crystal & case & functional & remark & result \\
\hline
a-HfO2 (6.7 OH/nm²) & Si atom (bonded to 3 Cl and Si) of intact adsorbed Si2Cl6, coverage 0.84 per nm² & r2SCAN+rVV10 & one small patch, and a learned potential made the glass; at best metastable, as a reacted form is lower & shortest bond length Si-Cl 2.04 Å; longest bond length Si-Cl 2.11 Å; bond length Si-Si 2.37 Å; height above the adsorbate-free surface's top heavy atom 2.3 Å \\
gas-phase reaction SiBrI3 + HI → SiI4 + HBr & - & ωB97X-D3(BJ) & - & activation entropy at 298 K and 1 bar (from separated reactants, singlet path) -143.8 J/(mol K); zero-point contribution to the activation enthalpy (from separated reactants, singlet path) -1.4 kJ/mol \\